We ran transition-state theory on rev-vdW-DF2//r2SCAN+rVV10 on the reaction RuO4 → RuO3* + O* at a full inhibitor layer of 1-hexyne (bound by BuCCH → C6H9* + ½ H2; 5.6 per nm²) on TiN(100) (clean surface) (A = 1.78 nm², P = 10 Pa) (remark: not checked against measurements; a surface atom is drawn up, over an unknown barrier; from a constrained structure, not a true saddle; its electronic state is in doubt; other bonds change too; the adsorbed precursor is ionized, so this holds only at about one per cell; the inhibitors move aside, over an unknown barrier; the top may be a constrained point on the way into the layer; the top of the way in, as none of the reaction's own was located; with estimated vibrations) and found that its log10(r_net / s⁻¹) per site at 150 °C, competing reactions neglected is 3.2, its log10(r_net / s⁻¹) per site at 250 °C, competing reactions neglected is 2.7 and its log10(r_net / s⁻¹) per site at 350 °C, competing reactions neglected is 2.4.
When the reaction Ru(acac)2(CO)2 → Ru(acac)2(CO)* + CO* (Ru(acac)2(CO)2 = bis(acetylacetonato)dicarbonylruthenium) at a full inhibitor layer of butanethiol (bound by BuSH → C4H9S* + ½ H2; 5.7 per nm²) on pristine Ru(0001) (A = 1.57 nm², P = 10 Pa) is calculated with transition-state theory on optB88-vdW//r2SCAN+rVV10 (remark: not checked against measurements; a surface atom is drawn up, over an unknown barrier; from a constrained structure, not a true saddle; the final products' energy is unknown; with estimated vibrations), the log10(r_net / s⁻¹) per site at 150 °C, competing reactions neglected is -59.9, the log10(r_net / s⁻¹) per site at 250 °C, competing reactions neglected is -49.1 and the log10(r_net / s⁻¹) per site at 350 °C, competing reactions neglected is -41.8.
We ran transition-state theory on rev-vdW-DF2//r2SCAN+rVV10 on the reaction O-H* + Hf(MeCp)2Me(OMe) → O-Hf(MeCp)2(OMe)* + CH4 (Hf(MeCp)2Me(OMe) = methoxo(methyl)bis(methylcyclopentadienyl)hafnium) at a full inhibitor layer of ethanol (bound by EtOH + OH* → C2H5O* + H2O; 5.9 per nm²) on OH-terminated amorphous HfO2 (6.7 OH nm⁻²) (A = 1.19 nm², P = 10 Pa) (remark: not checked against measurements; a higher saddle may lie on the way; a surface atom is drawn up, over an unknown barrier; an unconfirmed saddle; one patch of a glass that a learned potential made; with estimated vibrations) and found that its log10(r_net / s⁻¹) per site at 150 °C, competing reactions neglected is -35.2, its log10(r_net / s⁻¹) per site at 250 °C, competing reactions neglected is -29.4 and its log10(r_net / s⁻¹) per site at 350 °C, competing reactions neglected is -25.4.
When the reaction N-H* + MoO2Cl2 → N-MoOCl2(OH)* at a full inhibitor layer of butanethiol (bound by BuSH + NH2* → C4H9S* + NH3; 3.4 per nm²), less one molecule per cell, on NH2/H-terminated Si(100)-(2×1) (one of each per dimer, all NH2 on the same side of the dimer row) (A = 1.18 nm², P = 10 Pa) is calculated with transition-state theory on optB88-vdW//r2SCAN+rVV10 (remark: not checked against measurements; the product can fall back, so it assumes a further step that takes 1 s; with estimated vibrations), the log10(r_net / s⁻¹) per site at 250 °C, competing reactions neglected is -9.1, the log10(r_net / s⁻¹) per site at 400 °C, competing reactions neglected is -10.1 and the log10(r_net / s⁻¹) per site at 550 °C, competing reactions neglected is -10.9.
When the reaction OMe* + RuO4 → RuO4(OMe)* (bound by one of its O in the place of that OMe) on low-cristobalite SiO2(101) carrying 4.9 surface-bound OCH3 species per nm² (A = 1.63 nm², P = 10 Pa) is calculated with transition-state theory on r2SCAN+rVV10 (remark: this method missed its lab check on sticking probabilities; the product can fall back, so it assumes a further step that takes 1 s; with estimated vibrations), the log10(r_net / s⁻¹) per site at 150 °C, competing reactions neglected is -21.1, the log10(r_net / s⁻¹) per site at 250 °C, competing reactions neglected is -19.6, the log10(r_net / s⁻¹) per site at 350 °C, competing reactions neglected is -18.7 and the log10(r_net / s⁻¹) per site at 450 °C, competing reactions neglected is -17.9.
When the reaction MoO2Cl2 → MoOCl2* + O* on Cl-covered Cu(100) (θ = 0.5 ML, fourfold hollow, c(2×2)) (A = 1.01 nm², P = 10 Pa) is calculated with transition-state theory on r2SCAN+rVV10 (remark: this method missed its lab check on sticking probabilities; the product can fall back, so it assumes a further step that takes 1 s; with estimated vibrations), the log10(r_net / s⁻¹) per site at 150 °C, competing reactions neglected is -29.7, the log10(r_net / s⁻¹) per site at 250 °C, competing reactions neglected is -26.4, the log10(r_net / s⁻¹) per site at 350 °C, competing reactions neglected is -24.1 and the log10(r_net / s⁻¹) per site at 450 °C, competing reactions neglected is -22.5.
When the reaction Hf(NMe2)4 → C8H23HfN4* + H* (by C-H scission; Hf(NMe2)4 = tetrakis(dimethylamido)hafnium) at a full inhibitor layer of aniline (bound by aniline → C6H6N* + ½ H2; 2.7 per nm²) on pristine W(110) (A = 1.48 nm², P = 10 Pa) is calculated with transition-state theory on rev-vdW-DF2//r2SCAN+rVV10 (remark: not checked against measurements; an unconfirmed saddle; assumes that the H is carried off; the inhibitors move aside, over an unknown barrier; with estimated vibrations), the log10(r_net / s⁻¹) per site at 150 °C, competing reactions neglected is -9.3, the log10(r_net / s⁻¹) per site at 250 °C, competing reactions neglected is -8.9 and the log10(r_net / s⁻¹) per site at 350 °C, competing reactions neglected is -8.5.
We ran transition-state theory on rev-vdW-DF2//r2SCAN+rVV10 on the reaction Al(iBu)3 → Al(iBu)2* + iBu* (Al(iBu)3 = triisobutylaluminium) at a full inhibitor layer of butanethiol (bound by BuSH → C4H9S* + ½ H2; 5.9 per nm²), less one molecule per cell, on pristine Mo(110) (A = 1.54 nm², P = 10 Pa) (remark: not checked against measurements; a surface atom is drawn up, over an unknown barrier; from a constrained structure, not a true saddle; the final products' energy is unknown; with estimated vibrations) and found that its log10(r_net / s⁻¹) per site at 150 °C, competing reactions neglected is -67.8, its log10(r_net / s⁻¹) per site at 250 °C, competing reactions neglected is -55.5 and its log10(r_net / s⁻¹) per site at 350 °C, competing reactions neglected is -47.2.
We ran transition-state theory on r2SCAN+rVV10 on the reaction GeCl4 → GeCl3* + Cl* (opening one of the surface's Si-Ge bonds) on Si0.5Ge0.5(100)-(2×1), with one Cl on each dimer atom (1.22 nm² cell, gas at 10 Pa) (remark: this method missed its lab check on sticking probabilities; a lower path may exist; one random arrangement of the alloy; the product can fall back, so it assumes a further step that takes 1 s) and found that its log10(r_net / s⁻¹) per site at 150 °C, competing reactions neglected is -31.0, its log10(r_net / s⁻¹) per site at 250 °C, competing reactions neglected is -25.0, its log10(r_net / s⁻¹) per site at 350 °C, competing reactions neglected is -20.9 and its log10(r_net / s⁻¹) per site at 450 °C, competing reactions neglected is -18.7.
We ran transition-state theory on rev-vdW-DF2//r2SCAN+rVV10 on the reaction O-H* + MoO2(acac)2 → O-MoO2(acac)* + Hacac (MoO2(acac)2 = bis(acetylacetonato)dioxomolybdenum) at a full inhibitor layer of acetylacetone (enol) (bound by Hacac + OH* → C5H7O2* + H2O; 3.6 per nm²) on OH-terminated amorphous Al2O3 (7.2 OH nm⁻²) (A = 1.11 nm², P = 10 Pa) (remark: not checked against measurements; crowded by its periodic images; one patch of a glass that a learned potential made; the slab has a lower form; with estimated vibrations) and found that its log10(r_net / s⁻¹) per site at 150 °C, competing reactions neglected is -27.4, its log10(r_net / s⁻¹) per site at 250 °C, competing reactions neglected is -23.1 and its log10(r_net / s⁻¹) per site at 350 °C, competing reactions neglected is -20.1.
When the reaction O-H* + Hf(NMe2)4 → O-Hf(NMe2)3* + HNMe2 (Hf(NMe2)4 = tetrakis(dimethylamido)hafnium) at a full inhibitor layer of (dimethylamino)trimethylsilane (bound by SiMe3(NMe2) + H* → SiC3H9* + C2H7N; 2.8 per nm²), less one molecule per cell, on wurtzite-structure (B4) CoO(0001) with 5.7 bridging OH per nm², standing in for the native oxide of cobalt (A = 1.40 nm², P = 10 Pa) is calculated with transition-state theory on rev-vdW-DF2//r2SCAN+rVV10 (remark: not checked against measurements; this method nearly closes the oxide's gap; with estimated vibrations), the log10(r_net / s⁻¹) per site at 150 °C, competing reactions neglected is -5.3, the log10(r_net / s⁻¹) per site at 250 °C, competing reactions neglected is -5.7 and the log10(r_net / s⁻¹) per site at 350 °C, competing reactions neglected is -5.9.
When the reaction N-H* + Ru(tmm)(CO)3 → N-Ru(CO)3(tmm·H)* (Ru(tmm)(CO)3 = tricarbonyl(trimethylenemethane)ruthenium) at a full inhibitor layer of pinacolborane (bound by HBpin + H* → BC6H12O2* + H2; 1.7 per nm²) on amorphous Si3N4 with 4.3 NH2 and 4.3 NH per nm² (1.16 nm² cell, gas at 10 Pa) is calculated with transition-state theory on HSE06-D3(BJ)//r2SCAN+rVV10 (remark: not checked against measurements; its edge-sharing tetrahedra may be unusually reactive; one patch of a glass that a learned potential made; the product can fall back, so it assumes a further step that takes 1 s; the slab has a lower form; with estimated vibrations), the log10(r_net / s⁻¹) per site at 150 °C, competing reactions neglected is -17.5, the log10(r_net / s⁻¹) per site at 250 °C, competing reactions neglected is -16.8 and the log10(r_net / s⁻¹) per site at 350 °C, competing reactions neglected is -16.2.